Relaxed structures from a DFT study of these cases:
- C on Ga's site with added H near the interface of Al2O3 on GaN(0001)
- C on Ga's site near the interface of Al2O3 on GaN(0001)

They can include metastable forms and reference structures, such as a clean host or a free molecule. Learned potentials proposed many of the starting structures, and made any amorphous part.

A periodic cell (Al52CGa74H4N75O79, charge +1), relaxed in r2SCAN:
285
Lattice="11.4785 0 0 -0.4415 11.47 0 -0.3313 -0.3754 23.6772" pbc="T T T"
N 8.749 2.45 0.123
N 2.537 3.988 0.08
N 10.959 4.78 0.143
N 7.883 5.494 0.065
N 0.804 10.076 0.051
N 6.547 0.164 0.246
N 0.342 1.666 0.22
N 4.766 6.252 0.173
N 1.704 7.043 0.241
N 6.982 8.549 0.174
N 3.911 9.361 0.206
N 10.059 7.824 0.306
N 9.168 10.878 0.315
Ga 5.164 1.475 0.682
Ga 2.169 2.182 0.707
Ga 7.365 3.735 0.683
Ga 10.484 2.998 0.777
Ga 4.324 4.456 0.751
Ga 1.242 5.227 0.801
Ga 9.594 6.007 0.83
Ga 6.569 6.74 0.779
Ga 3.498 7.557 0.818
Ga 0.368 8.333 0.818
Ga 5.679 9.819 0.834
Ga 2.544 10.61 0.767
Ga 10.982 11.312 0.828
Ga 8.306 0.727 0.857
Ga 8.704 9.069 0.911
N 5.178 1.426 2.682
N 2.119 2.178 2.681
N 10.513 2.958 2.735
N 7.412 3.736 2.694
N 4.32 4.476 2.716
N 1.246 5.236 2.735
N 6.553 6.78 2.742
N 3.463 7.545 2.747
N 8.289 0.69 2.788
N 9.651 6.046 2.815
N 0.399 8.287 2.752
N 5.663 9.844 2.776
N 2.512 10.583 2.768
N 10.973 11.333 2.795
N 8.764 9.072 2.86
Ga 5.649 3.207 3.335
Ga 6.506 0.178 3.37
Ga 3.423 0.907 3.356
Ga 0.366 1.679 3.36
Ga 8.733 2.485 3.375
Ga 2.563 3.956 3.359
Ga 10.97 4.738 3.385
Ga 7.868 5.508 3.375
Ga 4.781 6.258 3.357
Ga 1.711 7.004 3.431
Ga 10.15 7.831 3.422
Ga 6.973 8.555 3.406
Ga 3.88 9.328 3.369
Ga 0.771 10.018 3.439
Ga 9.172 10.889 3.405
N 6.502 0.176 5.321
N 3.37 0.85 5.321
N 0.348 1.651 5.325
N 8.742 2.482 5.333
N 5.654 3.21 5.3
N 2.554 3.932 5.318
N 10.965 4.743 5.339
N 7.927 5.568 5.333
N 4.805 6.273 5.311
N 1.719 6.981 5.318
N 3.865 9.33 5.321
N 7.001 8.585 5.354
N 9.151 10.91 5.354
N 10.374 8.003 5.513
N 0.598 9.784 5.519
Ga 5.159 1.428 5.947
Ga 4.319 4.491 5.914
Ga 1.258 5.271 5.948
Ga 3.415 7.528 5.914
Ga 11.316 -0.069 6.031
Ga 8.251 0.713 5.972
Ga 2.102 2.175 5.983
Ga 10.51 2.962 5.982
Ga 7.421 3.761 5.953
Ga 9.705 6.041 6
Ga 6.55 6.793 5.959
Ga 8.721 9.163 6.011
Ga 5.628 9.865 5.959
Ga 2.523 10.529 6.008
C 0.016 8.63 6.14
N 0.219 8.431 7.543
N 8.267 0.689 7.92
N 5.152 1.457 7.891
N 2.077 2.208 7.939
N 10.503 2.963 7.939
N 7.401 3.755 7.901
N 4.3 4.519 7.86
N 1.191 5.27 7.93
N 9.599 6.034 7.92
N 6.525 6.827 7.899
N 3.41 7.592 7.872
N 8.726 9.122 7.932
N 5.611 9.893 7.902
N 2.513 10.63 7.926
N -0.113 -0.066 7.956
Ga 1.665 7.058 8.444
Ga 5.619 3.242 8.502
Ga 2.561 3.992 8.53
Ga 4.748 6.304 8.479
Ga 10.014 7.807 8.53
Ga 6.94 8.627 8.528
Ga 3.853 9.365 8.54
Ga 6.487 0.215 8.563
Ga 3.408 0.946 8.584
Ga 0.333 1.697 8.642
Ga 8.72 2.469 8.55
Ga 10.895 4.753 8.581
Ga 7.821 5.538 8.561
Ga 0.765 10.125 8.557
Ga 9.156 10.911 8.603
N 5.615 3.262 10.429
N 4.756 6.331 10.398
N 1.653 7.065 10.445
N 6.966 8.681 10.449
N 6.465 0.263 10.505
N 3.379 0.935 10.531
N 8.726 2.466 10.483
N 2.583 3.994 10.486
N 10.858 4.756 10.544
N 7.797 5.551 10.516
N 10.065 7.779 10.474
N 3.836 9.386 10.467
N 0.771 10.015 10.509
N 9.192 10.904 10.532
N 0.329 1.645 10.623
Ga 1.207 5.244 10.968
Ga 7.376 3.734 11.053
Ga 4.36 4.568 11.066
Ga 6.483 6.881 11.069
Ga 3.458 7.598 11.055
Ga 8.754 9.121 11.079
Ga 5.61 9.939 11.073
Ga 8.253 0.688 11.191
Ga 5.124 1.532 11.175
Ga 2.108 2.23 11.191
Ga 10.461 2.942 11.151
Ga 0.32 8.248 11.225
Ga 2.515 10.616 11.183
Ga 9.523 6.038 11.257
Ga -0.528 11.278 11.284
H 8.284 0.619 12.721
O 1.109 5.057 12.803
O 6.554 7.403 12.827
O 7.309 3.374 12.871
O 4.767 4.789 12.904
O 3.843 7.516 12.861
O 9.069 8.95 12.896
O 5.296 10.025 12.877
O 4.76 1.948 12.953
O 1.838 2.475 13.021
O 10.399 3.022 13.076
O 9.026 6.146 13.111
O 0.223 7.853 13.116
O -0.252 10.694 13.062
O 2.528 10.83 13.057
Al 5.602 3.319 13.749
Al 8.116 7.678 13.652
Al 0.524 3.611 13.781
Al 5.263 8.414 13.802
Al 8.727 2.915 13.885
Al 4.02 6.083 13.9
Al 0.846 6.394 13.921
Al 4.124 10.943 13.954
Al 10.558 9.191 14.06
Al 1.122 11.118 14.285
Al 2.871 2.39 14.487
O 8.67 1.342 14.745
O -0.273 5.24 14.812
O 2.426 6.201 14.754
O 6.958 8.641 14.841
Al 9.347 5.751 14.898
O 5.563 0.478 15.01
O 4.13 3.6 14.987
O 5.068 6.888 15.043
O 4.223 9.447 14.969
O 9.658 7.634 15.083
O 3.091 0.718 15.165
O 0.435 0.77 15.169
O 6.665 2.986 15.221
O 8.982 4.037 15.173
O 0.704 9.601 15.21
O 9.44 10.252 15.192
O 1.382 3.133 15.336
Al 10.156 0.506 15.366
Al 7.045 1.184 15.594
O 7.524 5.958 15.626
Al 7.962 9.651 15.932
Al 6.496 7.333 16.111
Al 7.468 4.237 16.28
Al 4.53 0.845 16.5
Al 2.426 6.499 16.503
Al 0.642 1.986 16.625
Al -0.153 5.084 16.627
O 7.277 11.108 16.564
Al 4.345 3.968 16.717
Al 4.071 9.17 16.661
O 10.342 1.46 16.831
O 2.595 8.221 16.842
O 9.73 5.836 16.945
O 0.743 6.529 16.884
Al 0.974 9.082 16.878
Al 9.62 7.62 17.017
O 7.971 8.278 17.066
O 6.167 1.451 17.212
O 3.822 2.366 17.266
O 5.331 8.063 17.345
O 5.925 4.534 17.358
O 3.227 5.216 17.41
O 10.761 8.917 17.427
O 0.023 3.573 17.498
O 3.991 10.764 17.465
O 8.512 3.826 17.764
Al 9.562 2.459 18.027
Al 7.158 0.372 18.086
O 1.528 1.394 18.107
O 1.554 9.85 18.467
Al 9.064 5.367 18.692
O 8.506 1.191 18.769
Al 3.295 2.314 18.953
O 9.699 7.225 18.996
Al 5.08 7.683 19.062
Al 10.276 9.315 19.112
Al 1.541 -0.023 19.2
Al 5.897 4.637 19.187
O 5.916 10.803 19.262
O -0.622 11.03 19.309
Al 0.316 3.482 19.382
O 2.143 3.675 19.358
O 10.71 4.967 19.441
Al 2.933 5.323 19.378
O 4.656 6.014 19.423
O 3.752 8.816 19.429
O 8.689 10.125 19.374
Al 4.101 10.656 19.367
O 10.575 2.205 19.498
O 1.675 6.643 19.46
O 3.397 0.602 19.605
Al 9.873 0.509 19.693
O 4.813 3.269 19.667
O 7.539 5.205 19.705
Al 1.946 8.448 19.651
Al -0.197 6.67 19.819
Al 7.118 9.695 19.885
O 6.499 8.103 19.95
O 0.112 8.507 20.083
O 1.584 -0.284 21.146
O 0.54 3.63 21.317
O 3.054 5.134 21.308
O 3.985 10.62 21.337
O 9.339 0.628 21.431
O 6.74 2.075 21.351
Al 5.247 2.932 21.549
O 5.817 4.763 21.546
O 2.043 8.646 21.477
O 3.418 2.277 21.568
O 8.968 3.853 21.591
Al 7.611 5.127 21.647
O 10.783 6.314 21.564
Al 3.169 0.451 21.684
O 8.024 6.916 21.739
O 7.251 9.759 21.658
O 4.838 7.642 21.766
O 10.036 9.259 21.767
Al 0.481 9.589 21.769
Al 8.354 2.128 21.908
Al 2.243 3.636 21.864
Al 10.612 4.516 21.932
Al 6.638 8.069 21.901
Al 4.489 5.89 21.987
Al 3.667 9.002 22.021
Al 9.632 7.521 22.153
Al 8.777 10.475 22.164
H 6.248 -0.238 22.901
H -0.017 1.253 22.876
H 1.375 6.69 22.898
N 3.097 0.493 23.673
N 5.275 2.853 23.665

A periodic cell (Al52CGa74H4N75O79, charge +2, net moment 1 μB), relaxed in r2SCAN:
285
Lattice="11.4785 0 0 -0.4415 11.47 0 -0.3313 -0.3754 23.6772" pbc="T T T"
N 8.745 2.451 0.121
N 2.538 3.985 0.068
N 10.953 4.779 0.134
N 7.881 5.493 0.067
N 0.802 10.076 0.053
N 6.544 0.165 0.243
N 0.339 1.667 0.215
N 4.768 6.25 0.17
N 1.703 7.042 0.244
N 6.98 8.549 0.175
N 3.91 9.363 0.2
N 10.056 7.825 0.31
N 9.164 10.88 0.313
Ga 5.162 1.475 0.673
Ga 2.167 2.18 0.692
Ga 7.362 3.734 0.676
Ga 4.322 4.453 0.737
Ga 8.302 0.729 0.849
Ga 10.479 2.998 0.766
Ga 1.237 5.216 0.771
Ga 9.591 6.005 0.82
Ga 6.57 6.74 0.771
Ga 3.506 7.56 0.793
Ga 0.363 8.336 0.802
Ga 5.678 9.821 0.824
Ga 2.543 10.611 0.756
Ga 10.978 11.315 0.817
Ga 8.7 9.073 0.903
N 5.175 1.426 2.679
N 2.116 2.176 2.676
N 10.51 2.959 2.73
N 7.409 3.736 2.693
N 4.317 4.476 2.712
N 1.243 5.226 2.72
N 6.553 6.781 2.741
N 3.471 7.546 2.736
N 8.286 0.691 2.785
N 9.649 6.047 2.814
N 0.397 8.286 2.756
N 5.659 9.845 2.773
N 2.509 10.583 2.767
N 10.968 11.335 2.791
N 8.76 9.075 2.857
Ga 3.422 0.908 3.346
Ga 5.649 3.204 3.326
Ga 2.565 3.947 3.34
Ga 4.787 6.253 3.338
Ga 1.715 6.999 3.317
Ga 6.504 0.181 3.363
Ga 0.362 1.682 3.351
Ga 8.729 2.485 3.367
Ga 10.963 4.736 3.373
Ga 7.865 5.505 3.367
Ga 10.135 7.833 3.407
Ga 6.969 8.557 3.397
Ga 3.88 9.336 3.357
Ga 0.767 10.03 3.426
Ga 9.168 10.893 3.397
N 1.872 6.83 5.235
N 6.5 0.179 5.317
N 3.37 0.855 5.317
N 0.345 1.66 5.32
N 8.737 2.482 5.328
N 5.651 3.211 5.296
N 2.557 3.934 5.31
N 10.955 4.747 5.336
N 7.921 5.567 5.329
N 4.801 6.269 5.303
N 6.99 8.586 5.349
N 3.858 9.338 5.317
N 9.151 10.91 5.351
N 10.381 8.004 5.507
N 0.594 9.779 5.514
Ga 5.159 1.43 5.948
Ga 4.325 4.483 5.92
Ga 3.498 7.557 5.944
Ga 11.304 -0.048 6.033
Ga 8.247 0.716 5.972
Ga 2.099 2.166 5.986
Ga 10.496 2.957 5.984
Ga 7.417 3.759 5.954
Ga 1.231 5.183 5.986
Ga 9.688 6.039 6.009
Ga 6.558 6.794 5.961
Ga 8.698 9.174 6.013
Ga 5.63 9.877 5.96
Ga 2.522 10.545 6.015
C -0.047 8.69 6.163
N 0.2 8.448 7.526
N 8.267 0.687 7.918
N 5.152 1.457 7.889
N 2.076 2.208 7.937
N 10.502 2.964 7.937
N 7.401 3.754 7.9
N 4.298 4.519 7.86
N 1.188 5.268 7.934
N 9.596 6.031 7.923
N 6.524 6.827 7.897
N 3.409 7.593 7.875
N 8.725 9.12 7.928
N 5.61 9.892 7.9
N 2.513 10.631 7.928
N -0.112 -0.066 7.953
Ga 5.621 3.239 8.508
Ga 2.569 3.981 8.546
Ga 4.758 6.296 8.493
Ga 1.692 7.032 8.492
Ga 10.004 7.802 8.542
Ga 6.938 8.627 8.535
Ga 6.487 0.216 8.568
Ga 3.41 0.948 8.592
Ga 0.331 1.697 8.65
Ga 8.718 2.466 8.556
Ga 10.883 4.749 8.598
Ga 7.817 5.534 8.57
Ga 3.855 9.375 8.554
Ga 0.767 10.133 8.569
Ga 9.155 10.91 8.609
N 5.615 3.262 10.429
N 4.758 6.33 10.403
N 6.466 0.263 10.505
N 3.379 0.932 10.531
N 8.727 2.464 10.484
N 2.584 3.992 10.49
N 7.797 5.549 10.519
N 1.658 7.06 10.458
N 10.066 7.777 10.477
N 6.967 8.68 10.451
N 3.837 9.385 10.472
N 0.772 10.012 10.512
N 9.194 10.902 10.533
N 0.328 1.643 10.624
N 10.858 4.754 10.55
Ga 1.206 5.235 10.986
Ga 7.377 3.731 11.059
Ga 4.363 4.565 11.077
Ga 6.487 6.88 11.082
Ga 3.466 7.601 11.072
Ga 8.754 9.121 11.089
Ga 5.613 9.94 11.083
Ga 8.254 0.686 11.196
Ga 5.125 1.531 11.181
Ga 2.108 2.225 11.199
Ga 10.46 2.937 11.163
Ga 0.317 8.249 11.237
Ga 2.516 10.615 11.194
Ga 9.522 6.036 11.27
Ga -0.529 11.276 11.295
H 8.284 0.609 12.725
O 1.111 5.056 12.812
O 6.561 7.407 12.833
O 7.31 3.367 12.87
O 4.778 4.793 12.905
O 3.852 7.518 12.868
O 9.074 8.948 12.9
O 5.296 10.029 12.881
O 4.753 1.954 12.951
O 1.836 2.472 13.02
O 10.399 3.022 13.08
O 9.03 6.143 13.116
O 0.226 7.848 13.116
O -0.249 10.695 13.067
O 2.527 10.824 13.059
Al 8.123 7.678 13.665
Al 5.604 3.317 13.754
Al 0.525 3.611 13.791
Al 5.271 8.42 13.813
Al 8.725 2.915 13.894
Al 4.032 6.083 13.906
Al 0.852 6.395 13.933
Al 4.121 10.947 13.962
Al 10.56 9.193 14.073
Al 1.125 11.111 14.3
Al 2.876 2.384 14.483
O 8.673 1.339 14.745
O -0.267 5.238 14.819
O 2.437 6.197 14.752
O 6.961 8.645 14.845
Al 9.353 5.75 14.906
O 5.567 0.485 15.009
O 4.132 3.599 14.984
O 5.074 6.89 15.05
O 4.23 9.451 14.973
O 9.655 7.635 15.085
O 3.099 0.709 15.158
O 0.443 0.762 15.189
O 6.672 2.987 15.219
O 8.982 4.039 15.177
O 0.701 9.584 15.209
O 9.442 10.258 15.198
O 1.392 3.127 15.333
Al 10.162 0.513 15.376
Al 7.05 1.185 15.596
O 7.531 5.965 15.632
Al 7.963 9.657 15.937
Al 6.501 7.337 16.12
Al 7.466 4.242 16.279
Al 4.535 0.849 16.501
Al 2.442 6.51 16.498
Al 0.649 2.003 16.633
Al -0.135 5.112 16.634
O 7.277 11.112 16.568
Al 4.337 3.969 16.715
Al 4.081 9.179 16.666
O 10.342 1.499 16.824
O 0.746 6.586 16.845
O 2.615 8.225 16.845
Al 0.969 9.04 16.874
O 9.74 5.839 16.951
Al 9.614 7.622 17.022
O 7.968 8.284 17.072
O 6.168 1.458 17.212
O 3.818 2.366 17.262
O 5.918 4.539 17.351
O 3.214 5.214 17.412
O 5.336 8.068 17.351
O 10.751 8.92 17.428
O 0.072 3.608 17.503
O 3.996 10.77 17.47
O 8.507 3.834 17.766
Al 9.535 2.456 18.033
Al 7.149 0.372 18.088
O 1.532 1.405 18.118
O 1.549 9.838 18.462
Al 9.063 5.37 18.696
O 8.5 1.184 18.773
Al 3.284 2.308 18.946
O 9.694 7.223 19.002
Al 5.079 7.683 19.065
Al 10.279 9.323 19.109
Al 1.543 -0.029 19.192
Al 5.892 4.636 19.178
O 5.915 10.8 19.266
O -0.622 11.037 19.302
Al 0.316 3.483 19.378
O 2.147 3.673 19.382
Al 2.928 5.325 19.377
O 4.651 6.014 19.425
O 1.663 6.643 19.45
O 3.751 8.816 19.441
O 8.693 10.127 19.389
Al 4.103 10.656 19.369
O 10.567 2.213 19.488
O 10.702 4.965 19.461
O 3.394 0.598 19.607
Al 1.943 8.448 19.649
Al 9.875 0.512 19.695
O 4.813 3.266 19.662
O 7.532 5.207 19.705
Al -0.204 6.674 19.827
Al 7.119 9.694 19.885
O 6.499 8.101 19.954
O 0.107 8.512 20.088
O 1.583 -0.289 21.145
O 0.533 3.62 21.319
O 3.046 5.143 21.31
O 3.987 10.622 21.34
O 9.343 0.632 21.434
O 6.735 2.065 21.353
Al 5.245 2.927 21.534
O 5.814 4.757 21.55
O 2.039 8.639 21.48
O 3.422 2.275 21.57
O 8.959 3.852 21.589
Al 7.606 5.126 21.637
O 10.785 6.319 21.573
Al 3.168 0.45 21.674
O 8.021 6.913 21.744
O 7.248 9.759 21.661
Al 2.242 3.633 21.84
O 4.838 7.64 21.77
O 10.035 9.259 21.777
Al 0.477 9.586 21.761
Al 8.35 2.127 21.903
Al 10.605 4.516 21.912
Al 6.636 8.068 21.896
Al 4.489 5.889 21.977
Al 3.666 9.001 22.008
Al 9.628 7.523 22.152
Al 8.774 10.476 22.158
H 6.245 -0.237 22.898
H -0.022 1.256 22.871
H 1.372 6.694 22.9
N 3.095 0.492 23.671
N 5.274 2.851 23.666

A periodic cell (Al52CGa74H4N75O79, charge +2, net moment 1 μB), relaxed in r2SCAN:
285
Lattice="11.4785 0 0 -0.4415 11.47 0 -0.3313 -0.3754 23.6772" pbc="T T T"
N 0.802 10.11 0.035
N 8.737 2.467 0.118
N 2.522 4.03 0.092
N 10.951 4.807 0.147
N 7.864 5.514 0.074
N 6.538 0.179 0.24
N 0.337 1.711 0.181
N 4.74 6.285 0.202
N 6.977 8.562 0.181
N 3.908 9.367 0.204
N 1.682 7.077 0.269
N 10.05 7.843 0.308
N 9.152 10.891 0.297
Ga 5.164 1.5 0.662
Ga 2.162 2.214 0.687
Ga 7.354 3.751 0.673
Ga 2.559 10.65 0.72
Ga 8.299 0.741 0.846
Ga 10.47 3.023 0.759
Ga 4.312 4.481 0.756
Ga 1.222 5.263 0.812
Ga 9.576 6.023 0.819
Ga 6.552 6.761 0.787
Ga 3.469 7.586 0.842
Ga 0.346 8.384 0.803
Ga 5.676 9.834 0.829
Ga 10.965 11.362 0.767
Ga 8.699 9.086 0.908
N 5.199 1.461 2.665
N 2.112 2.23 2.672
N 10.496 2.986 2.719
N 7.403 3.747 2.688
N 4.303 4.51 2.729
N 2.569 10.654 2.691
N 10.951 11.407 2.716
N 8.292 0.694 2.782
N 1.215 5.307 2.787
N 9.624 6.051 2.804
N 6.515 6.801 2.761
N 3.388 7.576 2.817
N 0.366 8.387 2.756
N 5.664 9.854 2.779
N 8.768 9.075 2.868
Ga 3.445 0.969 3.321
Ga 0.355 1.721 3.338
Ga 5.643 3.234 3.326
Ga 0.815 10.166 3.325
Ga 6.51 0.195 3.36
Ga 8.722 2.49 3.362
Ga 2.546 4.002 3.352
Ga 10.931 4.746 3.384
Ga 7.835 5.516 3.358
Ga 4.741 6.29 3.369
Ga 1.605 7.095 3.416
Ga 10.138 7.816 3.409
Ga 6.977 8.571 3.415
Ga 3.876 9.377 3.362
Ga 9.191 10.899 3.385
N 0.866 10.38 5.239
N 6.517 0.177 5.315
N 3.441 0.978 5.29
N 0.348 1.715 5.307
N 8.727 2.461 5.326
N 5.639 3.25 5.295
N 2.523 4.025 5.321
N 10.919 4.72 5.344
N 7.844 5.543 5.32
N 4.685 6.329 5.332
N 3.876 9.358 5.322
N 9.2 10.87 5.343
N 7.045 8.575 5.366
N 1.333 7.21 5.503
N 10.43 7.801 5.502
Ga 5.205 1.465 5.947
Ga 4.306 4.514 5.937
Ga 11.364 -0.044 5.991
Ga 8.28 0.672 5.962
Ga 2.104 2.212 5.97
Ga 10.483 2.935 5.988
Ga 7.4 3.735 5.958
Ga 1.168 5.187 6.029
Ga 9.596 5.938 6.004
Ga 6.503 6.807 5.963
Ga 3.374 7.622 5.994
Ga 8.817 9.107 6.018
Ga 5.67 9.862 5.96
Ga 2.615 10.668 5.967
C 0.206 7.776 6.16
N 0.287 8.095 7.518
N -0.088 -0.123 7.928
N 8.289 0.648 7.91
N 5.171 1.434 7.89
N 2.089 2.177 7.926
N 10.508 2.921 7.942
N 7.405 3.719 7.903
N 4.304 4.496 7.873
N 9.583 5.973 7.921
N 6.526 6.8 7.898
N 3.412 7.563 7.906
N 8.764 9.074 7.933
N 5.631 9.865 7.899
N 2.539 10.604 7.898
N 1.199 5.212 7.962
Ga 5.626 3.216 8.515
Ga 4.761 6.278 8.5
Ga 1.685 7 8.528
Ga 10.02 7.743 8.543
Ga 6.962 8.599 8.527
Ga 6.507 0.189 8.564
Ga 3.427 0.927 8.586
Ga 0.346 1.658 8.64
Ga 8.723 2.429 8.557
Ga 2.577 3.945 8.558
Ga 10.884 4.706 8.61
Ga 7.809 5.501 8.577
Ga 3.873 9.35 8.552
Ga 0.806 10.129 8.552
Ga 9.179 10.87 8.595
N 5.623 3.236 10.434
N 4.767 6.304 10.411
N 6.981 8.652 10.446
N 6.48 0.236 10.502
N 3.39 0.904 10.526
N 8.734 2.432 10.485
N 2.595 3.958 10.502
N 7.802 5.52 10.524
N 1.674 7.019 10.49
N 10.079 7.737 10.478
N 3.851 9.358 10.47
N 0.787 9.971 10.489
N 9.208 10.87 10.52
N 0.341 1.609 10.617
N 10.866 4.72 10.56
Ga 1.217 5.199 11
Ga 7.385 3.701 11.06
Ga 4.372 4.54 11.084
Ga 6.495 6.856 11.086
Ga 3.477 7.574 11.078
Ga 8.768 9.09 11.08
Ga 5.627 9.914 11.08
Ga 8.268 0.651 11.195
Ga 5.138 1.503 11.179
Ga 2.119 2.192 11.207
Ga 10.468 2.901 11.164
Ga 0.329 8.21 11.24
Ga 2.532 10.586 11.19
Ga 9.527 6.004 11.277
Ga -0.518 11.243 11.281
H 8.306 0.566 12.723
O 1.116 5.029 12.825
O 6.566 7.394 12.834
O 4.763 1.93 12.946
O 7.315 3.344 12.872
O 4.784 4.776 12.912
O 3.862 7.506 12.874
O 9.083 8.93 12.893
O 5.302 10.017 12.878
O 1.834 2.444 13.028
O 10.401 2.999 13.082
O 9.032 6.127 13.119
O 0.231 7.829 13.121
O -0.235 10.671 13.052
O 2.533 10.813 13.054
Al 8.127 7.666 13.665
Al 5.606 3.297 13.754
Al 0.522 3.589 13.796
Al 5.275 8.409 13.814
Al 8.727 2.903 13.898
Al 4.038 6.07 13.911
Al 0.855 6.374 13.938
Al 4.128 10.939 13.958
Al 10.565 9.177 14.069
Al 1.128 11.103 14.292
Al 2.868 2.372 14.495
O 8.672 1.328 14.745
O -0.269 5.225 14.823
O 2.441 6.188 14.754
O 6.964 8.637 14.842
Al 9.354 5.74 14.909
O 5.567 0.478 15.011
O 4.131 3.581 14.983
O 4.232 9.445 14.972
O 5.078 6.88 15.055
O 9.659 7.627 15.083
O 3.096 0.697 15.16
O 0.439 0.753 15.178
O 6.672 2.98 15.22
O 8.984 4.028 15.18
O 0.702 9.58 15.206
O 9.442 10.247 15.189
O 1.388 3.117 15.341
Al 10.16 0.501 15.374
Al 7.05 1.177 15.598
O 7.534 5.958 15.629
Al 7.963 9.652 15.934
Al 6.503 7.332 16.121
Al 7.466 4.236 16.28
Al 4.535 0.844 16.503
Al 2.439 6.506 16.5
Al 0.644 1.989 16.634
Al -0.141 5.101 16.637
O 7.281 11.107 16.57
Al 4.337 3.964 16.712
Al 4.079 9.177 16.665
O 10.343 1.479 16.827
O 2.611 8.223 16.847
O 0.746 6.567 16.851
Al 0.972 9.053 16.876
O 9.738 5.838 16.953
Al 9.619 7.62 17.02
O 7.971 8.279 17.069
O 6.168 1.453 17.212
O 3.819 2.363 17.264
O 5.918 4.538 17.345
O 5.338 8.071 17.349
O 3.215 5.21 17.408
O 10.755 8.92 17.427
O 0.041 3.591 17.506
O 3.991 10.768 17.471
O 8.506 3.835 17.77
Al 9.554 2.466 18.027
Al 7.156 0.374 18.089
O 1.533 1.404 18.116
O 1.55 9.848 18.462
Al 9.058 5.372 18.698
O 8.504 1.196 18.767
Al 3.28 2.32 18.948
O 9.693 7.229 19.002
Al 5.076 7.689 19.062
Al 10.272 9.325 19.108
Al 1.537 -0.023 19.194
Al 5.887 4.648 19.169
O 5.914 10.807 19.265
O -0.628 11.039 19.301
Al 0.311 3.492 19.387
O 2.138 3.685 19.374
Al 2.928 5.331 19.377
O 4.647 6.021 19.413
O 1.663 6.651 19.45
O 3.751 8.823 19.441
O 8.686 10.131 19.385
Al 4.101 10.663 19.37
O 10.57 2.216 19.497
O 10.701 4.974 19.459
O 3.4 0.613 19.613
Al 1.944 8.454 19.648
Al 9.87 0.519 19.692
O 4.804 3.288 19.663
O 7.525 5.212 19.708
Al -0.203 6.682 19.826
Al 7.113 9.694 19.88
O 6.496 8.101 19.952
O 0.107 8.52 20.085
O 1.582 -0.274 21.135
O 0.529 3.638 21.328
O 3.041 5.162 21.317
O 3.981 10.631 21.342
O 9.327 0.643 21.428
O 6.725 2.1 21.356
Al 5.232 2.959 21.537
O 2.037 8.65 21.479
O 3.408 2.306 21.569
O 8.957 3.872 21.6
O 5.799 4.786 21.567
Al 7.594 5.14 21.641
O 10.784 6.333 21.573
Al 3.168 0.474 21.66
O 8.019 6.924 21.744
O 7.235 9.765 21.655
O 4.835 7.65 21.773
O 10.027 9.271 21.766
Al 0.475 9.6 21.751
Al 8.342 2.144 21.9
Al 2.233 3.662 21.861
Al 10.604 4.536 21.925
Al 6.632 8.075 21.899
Al 4.473 5.91 22.006
Al 3.663 9.008 22.012
Al 8.76 10.484 22.145
Al 9.625 7.537 22.15
H -0.013 1.325 22.836
H 6.241 -0.233 22.895
H 1.364 6.72 22.925
N 3.095 0.533 23.65
N 5.261 2.883 23.668
